Calculated properties

Compound  Symmetry  Case  Functional  Remark  Result  expt.
scheelite-type MoCaO4  -  [110], [001] shear strain component = +4.5%  HSE06  -  mean distance to the nearest neighbour 1.872 Å; shortest distance from Mo to its first shell of neighbours 1.761 Å; longest distance from Mo to its first shell of neighbours 1.769 Å  -
InAlGa2Mn2  Cm  -  PBEsol+DMFT  -  largest lasting moment of a d shell in the paramagnet 1.580 μB; largest instantaneous moment of a d shell 2.434 μB; mass enhancement of the quasiparticles 3.300  -
PbCu2Zr  P63/mmc  at the lattice parameters of ZrCu2Sn  OFR2  -  density of states within about 0.2 eV of the Fermi level 0.245 states/eV per atom  -
ZnHg2MgSe4  R3m  at the lattice parameters of MgHg2ZnS4  PBEsol  -  mean distance to the nearest neighbour 2.431 Å; mean distance from the Se site to its 4 nearest neighbours 2.471 Å  -
HgAt2  I-42d  -  r2SCAN  -  hole mass (harmonic mean over directions) 0.414 m_e; shear modulus (Hill average) 4.50 GPa; Young's modulus (Hill average) 11.50 GPa; elastic constant C11 11.56 GPa; elastic constant C12 5.37 GPa  -
Sc2Si3Ge  Pm  -  PET-OMat-S (machine-learned potential)  without LO-TO splitting  highest zone-center phonon 415 cm⁻¹  -
SiGe  P-6m2  -0.75% biaxial strain in the (10-10) plane  TASK  -  hole mass (harmonic mean over directions) 0.204 m_e  -
ReMoS2Te2  P-6m2  -  rev-vdW-DF2  -  lattice constant a 3.400 Å; density 7.707 g/cm³; mean distance to the nearest neighbour 2.566 Å  -
COS  R3m  4 GPa  HSE06+D3  -  calculated smallest direct gap 5.727 eV  -
Fe5Sn4Si  P4/mmm  -  r2SCAN  -  density of states within about 0.2 eV of the Fermi level 0.618 states/eV per atom; spin polarisation near the Fermi level -46.92 %; largest spin moment on one atom 1.795 μB  -
Cu2Ga4S6IBr  P1  -  CHGNet 0.3.0 (machine-learned potential)  -  volume 22.9 Å³ per atom  -
In5ScCu2P4S4  I-42m  -  MACE-MPA-0 (machine-learned potential)  -  elastic constant C44 27.38 GPa; Poisson's ratio (Hill average) 0.347; longitudinal speed of sound in a polycrystal 4.516 km/s; transverse speed of sound in a polycrystal 2.184 km/s; elastic Debye temperature 252.7 K  -
Mn2CrCl6  C2/m  -  r²SCAN+rVV10  -  calculated band gap 0.77 eV  -
TiNb2Sn  P42/mmc  -  PET-OMat-S (machine-learned potential)  -  lowest optical phonon at the zone centre (negative if imaginary) 86.76 cm⁻¹  -
Sn3Ga2Cd2  P-1  -  r2SCAN  -  density of states within about 0.4 eV of the Fermi level 0.408 states/eV per atom; energy relative to the P-1 order with 50% unlike pairs -0.001 meV/atom  -
NiAlSn  I4mm  -  LDA  doubtful: it includes the strain energy of another functional's geometry  formation energy -0.13 eV per atom  -
GaPd8Ni2  C2/m  -  r2SCAN  -  density of states within about 0.4 eV of the Fermi level 0.794 states/eV per atom; spin polarisation near the Fermi level -39.57 %; largest spin moment on one atom 1.152 μB  -
SnAuCd  F-43m  -  PBEsol  -  reflectance at 589 nm 65.37 %; refractive index at 589 nm 3.863; extinction coefficient at 589 nm 4.579; refractive index at 193 nm 0.695; extinction coefficient at 193 nm 1.662  -
TaPd6Sb  P4/mmm  -  r2SCAN  -  formation energy -0.42 eV per atom  -
PbHf5Se8  C2/m  under biaxial strain of -2% in the (100) plane  rVV10  -  density of states within about 0.4 eV of the Fermi level 0.450 states/eV per atom; energy relative to the unstrained cell 7.663 meV/atom; mean in-plane stress, positive in tension -2.713 GPa  -
In2Sc2N3F3  C2  -  GW (G0W0 from r²SCAN)  -  calculated smallest direct gap 3.209 eV; median energy of the optical transitions 7.010 eV  -
Al4Ga3InAs8  C2  4.5 GPa  HSE06  -  calculated band gap 1.81 eV  -
Mn3Ge  Pm-3m  120-degree spin ordering  PBEsol  -  magnetic moment 0.00 μB per atom  Mn3Ge (D0_22, I4/mmm): saturation moment per atom = 0.23 μB (298 K, composition Mn3.4Ge)
NiCrSb2  P63/mmc  on the lattice of NiWSb2  r2SCAN  -  bulk modulus 90 GPa  -
SrPb2SnTe4  P4/mmm  +0.75% shear strain between [110] and [001]  HSE06  -  calculated band gap 1.08 eV  -
ZrHfO6  Pm  -  rev-vdW-DF2  -  onset of strong absorption (10 per μm) 5.436 eV; reflectance at 589 nm 13.83 %; refractive index at 589 nm 2.184; extinction coefficient at 589 nm 0.000; refractive index at 193 nm 3.022; extinction coefficient at 193 nm 0.699  -
Ni3CoFe  R3m  16 GPa  PBEsol  -  volume 9.9 Å³ per atom  -
SnC6Si  Amm2  -  HSE06  -  calculated band gap 0.00 eV  -
Cd2PbSSe2  Imm2  -  PET-OMat-S (machine-learned potential)  -  formation energy -0.52 eV per atom  -
Sc4CSb2  I4/mmm  -  PET-OMat-S (machine-learned potential)  without LO-TO splitting  highest zone-center phonon 531 cm⁻¹  -
MoCs3O3H3  R3  -  HSE06  -  electron effective mass 1.01 electron masses  -
Al4Cu2W3  C2/m  at the lattice parameters of Ti3Cu2Al4  vdW-DF-cx  -  density of states within about 0.2 eV of the Fermi level 0.742 states/eV per atom  -